First-principles data

Ge on Co's site next to a vacancy of Co in hcp Co (P63/mmc) (in the lowest form on its migration path) was studied in RPBE, where its m_loc (solute) equals -0.1 μB and its change in total magnetic moment due to the defect equals -3.5 μB.
Within RPBE//rev-vdW-DF2, the elementary step COH* → CO* + H* on the N-terminated (10-11) surface of ε-phase TaN is found to have an activation barrier relative to the adsorbed reactant of 0.55 eV.